Compound & System & Method & Remark & Molecular adsorption energy (negative if bound) [eV] \\
\hline
bare Ru(0001) slab & HfI4 adsorbed on a full inhibitor layer of butanal (bound by butanal → C4H7O* + ½ H2; 3.8 per nm²), less one molecule per cell,, 1.57 nm² of surface per supercell & optB88-vdW//r²SCAN+rVV10 & not checked against measurements & -2.30 \\
amorphous SiO2 with 4.1 OH per nm² & RuO4 adsorbed on a full inhibitor layer of pivalic acid (bound by tBuCOOH + OH* → C5H9O2* + H2O; 2.8 per nm²), 1.45 nm² cell & rev-vdW-DF2//r²SCAN+rVV10 & not checked against measurements; one patch of a glass that a learned potential made; the slab has a lower form & -0.45 \\
amorphous Si3N4, surface groups: 4.3 NH2/nm² + 4.3 NH/nm² & MoO2Cl2 adsorbed on a full inhibitor layer of HCOOH (bound by HCOOH + NH2* → CHO2* + NH3; 4.3 per nm²), 1.16 nm² of surface per supercell & HSE06-D3(BJ)//r²SCAN+rVV10 & not checked against measurements; one patch of a glass that a learned potential made; the slab has a lower form & -1.09 \\
bare W(110) slab & tetrakis(tert-butoxo)hafnium adsorbed on a full inhibitor layer of acetylacetone (enol) (bound by Hacac → C5H7O2* + ½ H2; 2.7 per nm²), 1.48 nm² of surface per supercell & optB88-vdW//r²SCAN+rVV10 & not checked against measurements & -1.13 \\
bare Mo(110) slab & 3-hexyne adsorbed, 1.12 nm² of surface per supercell & r²SCAN+rVV10 & - & -4.51 \\
bare Cu(111) slab & bis(ethylcyclopentadienyl)ruthenium adsorbed on a full inhibitor layer of hexanethiol (bound by HexSH → C6H13S* + ½ H2; 6.1 per nm²), less one molecule per cell,, 1.48 nm² of surface per supercell & optB88-vdW//r²SCAN+rVV10 & not checked against measurements & -0.86 \\
clean TiN(100) & bis(ethylcyclopentadienyl)ruthenium adsorbed on a full inhibitor layer of 1,2,4-triazole (bound by triazole → C2H2N3* + ½ H2; 5.6 per nm²), less one molecule per cell,, 1.78 nm² of surface per supercell & rev-vdW-DF2//r²SCAN+rVV10 & not checked against measurements & -0.87 \\
non-crystalline Al2O3 with 7.2 surface OH groups per square nanometer & bis(ethylbenzene)molybdenum adsorbed on a full inhibitor layer of acetylacetone (enol) (bound by Hacac + OH* → C5H7O2* + H2O; 3.6 per nm²), less one molecule per cell,, 1.11 nm² of surface per supercell & HSE06-D3(BJ)//r²SCAN+rVV10 & not checked against measurements; crowded by its periodic images; one patch of a glass that a learned potential made; the slab has a lower form & -0.80 \\
non-crystalline HfO2 with 6.7 surface OH groups per square nanometer & H2O adsorbed on a full inhibitor layer of butylamine (bound by BuNH2 + OH* → C4H10N* + H2O; 4.2 per nm²), 1.19 nm² of surface per supercell & optB88-vdW//r²SCAN+rVV10 & r2SCAN+rVV10 missed its lab check on layers' densities and losses; one patch of a glass that a learned potential made & -0.79 \\